A defect pair of scandium incorporated on the hafnium sublattice and fluorine incorporated on the oxygen sublattice in polar orthorhombic hafnium oxide (space group No. 29) (charge +1, spin 1/2, on the O site with 3 Hf at a mean 2.10 Å, about C1 symmetry, nucleus: Sc with 6 O at 2.08 to 2.27 Å and 1 F at 2.15 Å, part of the defect, 2.27 Å from the atom with the most spin) was studied in DD-PBE0 on HSE06 geometries (remark: a lower, rearranged state exists; the electron may be partly the host's own), where its net spin on the atom (in its Voronoi cell) equals -0.007 electrons.
Platinum incorporated on the silicon sublattice in 4H-silicon carbide (4H polytype, charge +1, spin 1/2, on the hexagonal site of Si, about Cs symmetry, nucleus: Si with 4 C at 1.86 to 1.88 Å, 3.15 Å from the atom with the most spin) was studied in r2SCAN on HSE06 geometries, where its net spin on the atom (in its Voronoi cell) equals 0.012 electrons.